compound; symmetry; system; method; remark; result
gaseous TeMe2; -; name: dimethyltellurium; binary-encounter-Bethe (BEB) theory on G0W0 levels//ωB97X-D3(BJ); not checked against measurements; "total electron impact ionisation cross-section at 50 eV 12.4 Å²; total electron impact ionisation cross-section at 70 eV 12.4 Å²; total electron impact ionisation cross-section at 100 eV 11.5 Å²; total electron impact ionisation cross-section at 200 eV 8.58 Å²; total electron impact ionisation cross-section at 500 eV 4.80 Å²; total electron impact ionisation cross-section at 1000 eV 2.85 Å²"
α-cristobalite SiO₂(101) surface with 4.9 single silanol groups per nm²; -; "band of the bend of OH bonded to Si (mixed with the Si-O stretch of OH bonded to Si; motion of the slab's own bonds; one mode per cell) at the reacting site before the step O-MoCl3(OH)* + H2O → O-MoCl2(OH)2* + HCl (earlier: MoCl5 binds at O-H and loses Cl as HCl, then H2O replaces the grafted group's Cl with OH, releasing HCl), computational cell 1.6 nm² in area"; rev-vdW-DF2; not checked against measurements; infrared intensity per cell for polarization perpendicular to the surface 0.9 km/mol
orthorhombic (Pca2_1) Hf₀.₅Zr₀.₅O₂(001) ferroelectric capacitor with Mo(110) electrodes at zero bias; -; 8 cation planes thick, ordered alloy, bcc Mo strained to fit the film, single domain, polarization counted from cubic fluorite, with In in place of all the outermost cations and 1/2 O removed for each outermost cation at its top interface, polarized away from the top interface; RPBE on r²SCAN+rVV10 geometries; "not checked against measurements; an interface reacted"; Φ_n(top interface) − Φ_n(stoichiometric top interface) 1.64 eV
stepped silicon (001)-(2×1) surface, rebonded SB edge structure, all other surface sites capped by H; -; "reaction SiH2CH3* + H* → SiH2* + CH4(g) (elimination from an adsorbed fragment; the group's CH3 leaves with the other site's H) at two neighbouring rebonded atoms at a step's foot (Si-SiH2CH3 and Si-H), slab model with a 4.73 nm² lateral cell"; transition-state theory on HSE06-D3(BJ)//r²SCAN+rVV10; not checked against measurements; "log k (base 10, s⁻¹) relative to the beginning of the reaction pathway, T = 400 °C -8.4; log k (base 10, s⁻¹) relative to the beginning of the reaction pathway, T = 600 °C -3.5; log k (base 10, s⁻¹) relative to the beginning of the reaction pathway, T = 800 °C -0.4; log k (base 10, s⁻¹) relative to the beginning of the reaction pathway, T = 1000 °C 1.7"
clean Cu(111); -; "C atom (bonded to 3 H and C; one of 3 alike) of intact adsorbed tBuNH2, areal coverage of 1.14 per square nanometer"; r²SCAN ΔSCF on r²SCAN+rVV10 geometries; "its lab check passed, but had no case like this; the hole is probably overscreened in this small cell"; C 1s binding energy (referenced to the Fermi level, calibrated to one measured line) 284.90 eV
metathesis reaction MoO₂Cl₂ + GeH₄ → MoH(O)₂Cl + GeH₃Cl in the gas phase; -; -; ωB97M-V//ωB97X-D3(BJ); not checked against measurements; ΔH‡(298 K) relative to separated reactants on the singlet surface 119.7 kJ mol⁻¹
zinc blende Zn0.67Mg0.33O with Y on 12.5% of the cation sites and compensating vacancies on 6.25% of the cation sites; -; stress-free, one quasi-random Zn23Mg16Y6O48 cell; r²SCAN+rVV10; -; "mean q_B(Zn) 1.25 e; mean q_B(Mg) 1.73 e; mean q_B(Y) 2.18 e; mean q_B(O) -1.45 e"
solid Cr(C17H23)2 (C17H23 has SMILES CC(C)(C)c1c[c-](C(C)(C)C)c2ccccc12); -; molecular solid, P21/c, 4 f.u. per primitive cell; rev-vdW-DF2; -; "crystal density 1.224 g/cc; lattice repeat distance along the unique axis 9.594 angstrom"
WC (tungsten carbide); P6̄m2; WC-type phase, biaxial tension in (101̄0), ε_xx = ε_yy, σ_zz = 0, z normal to the plane; DFT-r2SCAN; -; small-strain biaxial modulus 925 GPa
hydroxylated monoclinic ZrO2(001), with 7.5 bridging OH per nm²; -; "O atom (in C9H21O3Ti; bonded to C and Ti; one of 2 alike) of the adsorbed product of the step O-H* + Ti(OiPr)4 → O-Ti(OiPr)3* + iPrOH, coverage 0.93 per nm²"; HSE06 ΔSCF on r²SCAN+rVV10 geometries; "not checked against measurements; the product may have lower forms"; O 1s core-level shift (CLS) vs. O bonded to C and Ti in gas-phase Ti(OiPr)4 -0.53 eV
NbB₂ (niobium diboride); P6/mmm; migration of the Be interstitial; DFT-r2SCAN; -; "Bader charge on Be at the saddle point 1.41 e; Be magnetic moment at the saddle point 0 Bohr magnetons; transition-state relaxation volume 10.9 Å3; shortest Be-B interatomic distance at the saddle point 1.71 angstrom; shortest Be-Nb interatomic distance at the saddle point 2.04 angstrom"
Mg/Hf co-substituted wurtzite Al₀.₇₅Sc₀.₂₅N with cation-site fractions of 2.08% Mg and 2.08% Hf; -; zero pressure, single Al₃₄Sc₁₂HfMgN₄₈ SQS realization, lowest switching path found with all atoms free to move independently, 48 f.u.; HSE06 on r²SCAN+rVV10 geometries; not checked against measurements; ΔE_sw (switching barrier) 66.5 meV per formula unit
Ru migration along the Ti-terminated Cu(111)/TiN(111) coincidence interface; -; 4:3 coincidence cell, rotation angle 30°, TiN strained by -2.4% and -2.4%; DFT-PBEsol; "the same calculation in r2SCAN missed its lab check; an idealized interface"; "migration energy of the Ru–vacancy pair on Cu sites along [1̄01] 0.84 eV; migration energy of the Ru–vacancy pair on Cu sites along [12̄1] 0.84 eV"
GaN (gallium nitride); -; pair made of In substituting for Ga and Ca substituting for Ga (In_Ga–Ca_Ga), charge 0, spin 1/2, about C1 symmetry, nucleus: Ga with 4 N at 1.92 to 1.98 Å, 1.98 Å from the atom with the most spin; PBEsol on HSE06 geometries; the isotropic part lacks core polarization; "Fermi contact term for ⁶⁹Ga -51.8 MHz; axial hyperfine coupling constant b of ⁶⁹Ga (with A∥ = a + 2b) -1.94 MHz"
amorphous In-Zn oxide (In:Zn = 5:1); -; "O atom (bonded to 4 In; 2.44 Å from the defect) at an O vacancy holding one H (charge +1; as H on metal; the missing O was bonded to 4 In; nearest metals In at 2.0 Å, In at 2.4 Å, In at 2.5 Å, In at 2.7 Å and Zn at 3.1 Å)"; HSE06 on r²SCAN geometries; "such values missed their lab check; a learned potential made the glass"; ¹⁷O C_Q 2.52 MHz
SiH₄* → SiH₃* + H* on the Si-terminated TaSi₂(101̄2) surface with 7.9 CH₃O/nm² preadsorbed; -; slab area 1.53 × 10⁻¹⁴ cm² per cell; harmonic transition-state theory on optB88-vdW//rev-vdW-DF2; "the same calculation in rev-vdW-DF2 missed its lab check on clean surfaces' barriers; the surface itself rearranges; the layer rearranges into a lower form than its reference; an adsorbed state may be short-lived; it may split as it lands; the layer has a lower arrangement that the search missed; counts from the reactant's rearranged layer; the top may be too high, as its layer is in a higher form than the reactant's; the search may have missed a lower arrangement of the layer; may include a further rebuilding of the surface"; "log10(k_f/s⁻¹) at 200 °C 5.1; log10(k_f/s⁻¹) at 300 °C 6.0; log10(k_f/s⁻¹) at 400 °C 6.6"
HfO₂ + 6.25 at.% La (cation basis), orthorhombic Pbca, antipolar, with 1.56% of O sites empty to balance the dopant charge; -; polar-phase (001) in-plane lattice, ε_∥ = 0%, this phase in its lowest-energy epitaxial orientation, single quasirandom Hf₃₀La₂O₆₃ supercell; r²SCAN+rVV10; not checked against measurements; film energy relative to the polar orthorhombic phase (Pca2_1) film -10.1 meV per formula unit
amorphous HfAl₂O₅ network; -; one Ar atom, solute at rest in its lowest-energy site in one amorphous cell, centred 2.11 Å from the nearest atom of the solute-free host, minimum solute–host separation r(Ar–O) = 2.59 Å; r²SCAN+rVV10; "a learned potential made the glass; bonds of the glass change"; "harmonic vibrational frequency of the guest's highest mode with the glass atoms frozen 250 cm^-1; 2nd highest harmonic frequency of the guest (host atoms fixed) 230 cm^-1; 3rd highest harmonic normal-mode frequency of the gas species with the glass network fixed 190 cm^-1"
YF₃(010) slab; -; ligand transfer F* + TiCl4 → Cl* + TiFCl3, which hands Cl to a top Y atom (originally bonded to 8 F), periodic surface cell, 1.66 nm² in area; transition-state theory on rev-vdW-DF2//r²SCAN+rVV10; "r2SCAN+rVV10 missed its lab check on barriers; a higher saddle may lie on the way; a lower path may exist; the products lie above the transition state; the saddle may be that of another motion"; "log10 of the pseudo-first-order rate constant in s⁻¹ per free site, from the gas at 1 Torr and 150 °C 2.1; log10 of the pseudo-first-order rate constant in s⁻¹ per free site, from the gas at 1 Torr and 250 °C 1.9; log10 of the pseudo-first-order rate constant in s⁻¹ per free site, from the gas at 1 Torr and 350 °C 1.7; log10 of the rate coefficient in s⁻¹ for crossing the activation barrier from the adsorbed state, 150 °C 6.1; log10 of the rate coefficient in s⁻¹ for crossing the activation barrier from the adsorbed state, 250 °C 7.3; log10 of the rate coefficient in s⁻¹ for crossing the activation barrier from the adsorbed state, 350 °C 8.2"
clean Re(0001); -; ordered monolayer of the amine C6H7N (R-NH2 → RNH2*, R = phenyl), 4.36 molecules/nm², 2 per cell; r²SCAN+rVV10 on rev-vdW-DF2 geometries; not checked against measurements; substrate work function before coating 5.17 eV
TiSi₂ (titanium disilicide); Fddd; Cl on Si's site near Si on Ti's site, cell axes in order of increasing length a, b, c; PBEsol + defect scattering theory; not checked against measurements; isotropic average of the dilute-limit defect resistivity per at.% 35.2 μΩ cm per at.%
gas-phase silylation reaction Ta((CH₃)₃CN)(N(CH₃)₂)3 + SiHCl₃ → Ta((CH₃)₃CN)(N(CH₃)₂)2(SiCl₃) + HN(CH₃)₂; -; -; transition-state theory with Eckart tunneling on PBE0-D3(BJ)//ωB97X-D3(BJ); "not checked against measurements; one step's saddle wasn't found in DFT"; "base-10 logarithm of the limiting high-pressure rate constant k_∞ in cm³ molecule⁻¹ s⁻¹ at 100 °C -19.8; base-10 logarithm of the limiting high-pressure rate constant k_∞ in cm³ molecule⁻¹ s⁻¹ at 200 °C -18.8; base-10 logarithm of the limiting high-pressure rate constant k_∞ in cm³ molecule⁻¹ s⁻¹ at 300 °C -18.1; base-10 logarithm of the limiting high-pressure rate constant k_∞ in cm³ molecule⁻¹ s⁻¹ at 400 °C -17.6"
gaseous HOCH2CH2OH; -; name: ethylene glycol; binary-encounter-Bethe (BEB) theory on G0W0 levels//ωB97X-D3(BJ); not checked against measurements; "total electron impact ionisation cross-section at 100 eV 9.36 Å²; total electron impact ionisation cross-section at 200 eV 7.80 Å²; total electron impact ionisation cross-section at 500 eV 4.75 Å²; total electron impact ionisation cross-section at 1000 eV 2.92 Å²"
clean W(110); -; "surface W atom (bonded to 10 W, and to Hf of the adsorbate; level with the adsorbate-free surface's top heavy atom; one of 2 alike) beside intact adsorbed HfCp(NMe2)3, areal coverage of 0.88 per square nanometer"; r²SCAN on r²SCAN+rVV10 geometries; partly dissociated, with a bond stretched by over 18%; "initial-state Bader charge of W (no core hole) -0.23 e; QTAIM charge of W in the presence of the core hole, including the hole's charge -0.83 e"
clean GaAs(110); -; "reaction AsH3(g) → AsH2* + H* (dissociative adsorption; AsH2 goes to the Ga atom and H to the P atom) at two bonded surface atoms (bare Ga and bare P), 1.35 nm² cell"; transition-state theory on HSE06-D3(BJ)//r²SCAN+rVV10; "r2SCAN+rVV10 missed its lab check on barriers; the saddle may be that of another motion"; "lg(r/s⁻¹) per free surface site, gas → TS, 1 Torr, 400 °C 0.5; lg(r/s⁻¹) per free surface site, gas → TS, 1 Torr, 550 °C 0.8; lg(r/s⁻¹) per free surface site, gas → TS, 1 Torr, 700 °C 1.0; log₁₀ of the first-order rate constant for crossing the barrier from an intermediate, in s⁻¹, at 400 °C 4.3; log₁₀ of the first-order rate constant for crossing the barrier from an intermediate, in s⁻¹, at 550 °C 5.7; log₁₀ of the first-order rate constant for crossing the barrier from an intermediate, in s⁻¹, at 700 °C 6.7"
m-hafnium oxide; -; pair made of W substituting for Hf and Si substituting for Hf (W_Hf–Si_Hf), spin-polarized, total moment 0 μB at charge state +2 and 1 μB at charge state +1; DFT-HSE06; -; "mass-weighted atomic displacement between the relaxed +2 and +1 charge states 1.56 amu^½ Å; largest single-atom relaxation between charge states +2 and +1 0.11 angstrom"
hydroxylated wurtzite ZnO(101̄0) (OH_t 3.0 nm⁻², OH_br 3.0 nm⁻², H₂O 3.0 nm⁻²); -; "C atom (in C2H5Zn; bonded to 2 H, C and Zn) of the adsorbed product of the step O-H* + ZnEt2 → O-ZnEt* + C2H6, areal coverage of 0.75 per square nanometer"; HSE06 ΔSCF on r²SCAN+rVV10 geometries; "not checked against measurements; the product may have lower forms"; C 1s CLS relative to C bonded to 2 H, C and Zn in gas-phase DEZ -0.94 eV
a-In-Ga-O (cation ratio In:Ga = 1:5); -; "Ga atom (bonded to 5 O; 2.97 Å from the defect) at interstitial H (charge +1; as a hydroxyl; nearest metals Ga at 2.3 Å, Ga at 2.5 Å, Ga at 2.6 Å, Ga at 3.0 Å and Ga at 3.2 Å)"; DFT-r2SCAN; "not checked against measurements; a learned potential made the glass; without the cell's charged background, about 0.2 eV higher per unit of positive charge; with the core hole its sign may differ"; "initial-state Ga 1s core-level shift (CLS) from the mean Ga binding energy in the defect-free film -0.26 eV; defect-induced initial-state shift in the Ga 1s binding energy of the same atom 0.23 eV"
layered hexagonal (held flat) AlN with Mg on 8.33% of the cation sites and Hf on 8.33% of the cation sites; -; clamped to the wurtzite phase's (0001) plane at -2% biaxial strain, one quasi-random Al40Mg4Hf4N48 cell; HSE06 on r²SCAN+rVV10 geometries; not checked against measurements; "valence band maximum relative to that of the wurtzite film, aligned at the anions 1.32 eV; CBM relative to the wurtzite film's CBM (anion-aligned) 0.45 eV"
β-ZrF₄(1̄11) slab; -; reaction Zr* + 4 F* + 4 Ga(NMe2)3(g) → Zr vacancy + Zr(NMe2)4(g) + 4 GaF(NMe2)2(g) at a top Zr atom (originally bonded to 6 F), periodic surface cell, 1.80 nm² in area; HSE06-D3(BJ)//r²SCAN+rVV10; r2SCAN+rVV10 missed its lab check on which materials etch; overall energy of reaction per atom etched 4.31 eV
MoSi₂ (molybdenum disilicide); I4/mmm; migration of the Ga interstitial; DFT-r2SCAN; "not checked against measurements; may not be converged with the cell's size"; formation energy of the highest transition state for Ga migration, referenced to bulk Ga 5.92 eV
amorphous form of Ga₂O₃; -; "O atom (neighbours Ga at 1.79 Å (which has 4 O), Ga at 1.87 Å (5 O), Ga at 2.02 Å (4 O); 2.72 Å from the defect) at an O vacancy holding one H (charge 0; as H on metal; the missing O was bonded to 3 Ga; nearest metals Ga at 1.5 Å, Ga at 1.7 Å, Ga at 2.7 Å, Ga at 2.8 Å and Ga at 3.4 Å)"; DFT-r2SCAN; "not checked against measurements; a learned potential made the glass; this form is never the stable one in HSE06"; "¹⁷O isotropic hfcc -50.3 MHz; ¹⁷O hyperfine principal value (smallest in magnitude) -40.9 MHz; intermediate-magnitude principal value of the ¹⁷O hyperfine tensor -41.0 MHz; oxygen-17 principal hyperfine parameter A of largest magnitude -69.0 MHz"